DFT results

DFT-PBE predicts that ScInO3 (R32) (-4.5% biaxial strain in the (0001) plane, other dimensions held) has a strain energy of 74.71 meV per atom and a mean biaxial stress (tension positive) of -23.09 GPa.
DFT-PBE gives TaWMo2 (P2/m) (+2% biaxial strain in the (001) plane) an electronic DOS in a window of about ±0.2 eV centered on the Fermi energy of 0.436 states/eV per atom, a Fermi-surface average of vF of 6.939 10⁵ m/s and a mean biaxial stress (tension positive) of 7.769 GPa.
MACE-MPA-0+D3(BJ) (machine-learned potential) predicts that In4TeSe2S (P3m1) has an average volume per atom of 31 Å³ per atom.
PET-OMat-S (machine-learned potential) gives HfAlB4 (Pmmm) a Hill-averaged shear modulus GH of 137.5 GPa and a Young's modulus (Voigt–Reuss–Hill average) of 335.4 GPa.
DFT-r2SCAN gives TaNb2CN2 (Imm2) (-1.5% biaxial strain in the (001) plane) a d_max from C to its first coordination shell of 2.163 angstrom and a lattice strain perpendicular to the (001) planes of 1.421 %.
DFT-r2SCAN gives HfTiO4 (P-4m2) a mass per unit volume of 7.676 g/cc, a mean nearest-neighbour distance of 1.975 angstrom, an a-axis lattice constant of 3.479 angstrom, a cell parameter along the c axis of 5.191 angstrom and a d_avg (O site to first-shell neighbours) of 2.340 angstrom. Experiment gives HfTiO4 (Pbcn) a density of 7.21 g/cm³.
DFT-PBEsol gives NbCrSe2 (P-6m2) (-2% biaxial strain in the (10-10) plane) (remark: not the ground state) a cell parameter along the c axis of 8.088 angstrom, a mass per unit volume of 6.361 g/cc, a mean nearest-neighbour distance of 2.429 angstrom, a min. Nb–1NN distance of 2.544 angstrom, a d_max from Nb to its first coordination shell of 2.560 angstrom and a lattice strain perpendicular to the (10-10) planes of 1.167 %.
WC gives RuCo (R-3m) (+1.8% shear strain between [11-20] and [1-100]) (remark: not the ground state) a net magnetization of 0.4 μB per atom.
SevenNet-0 (machine-learned potential) gives Sc3InAlN5 (R3m) an average volume per atom of 11 Å³ per atom.
PET-OMat-S (machine-learned potential) predicts that Sc5N3P2 (R-3m) (remark: without LO-TO splitting) has a maximum zone-center phonon frequency (no LO-TO splitting) of 523 1/cm.
DFT-HSE06 gives a 2D sheet of Sn3Ge5S4Se4 (remark: doubtful) an electron affinity χ of 3.8 eV.
DFT-PBE gives GeHf3O8 (C2) a mass per unit volume of 3.624 g/cc, a mean nearest-neighbour distance of 1.865 angstrom, an a-axis lattice constant of 8.769 angstrom, a unit-cell edge length b of 8.769 angstrom, a cell parameter along the c axis of 8.774 angstrom and an interaxial angle β in the conventional cell of 90.01 deg.
DFT-r2SCAN predicts that InGe2NbO6 (P4/mmm) has an electron band mass of 0.28 mₑ.
DFT-PBE predicts that CdSe (F-43m) (on the lattice of CdS) has a theoretical Eg^dir of 0.817 eV. In experiments on unstrained CdSe (sphalerite, F-43m), the band gap is 1.7 eV (300 K, direct).
DFT-r2SCAN predicts that Sr2OCl2 (Cmmm) has a formation energy per atom of -2.7 eV atom⁻¹.
SevenNet-l3i5 (machine-learned potential) predicts that GeSi4C5 (R3m) has an average volume per atom of 11 Å³ per atom.